{"compound": "H at an interstitial site in amorphous In-Si oxide (In:Si = 14:1 at. ratio)", "system": "electron chemical potential at the CBM, ½H₂ as the reservoir", "method": "r2SCAN", "remark": "a learned potential made the glass; not checked against measurements; some of its traps are shallow in r2SCAN, and may ionise in a larger cell", "standard deviation of the formation energy over sites, charge state -1 [eV]": 0.45}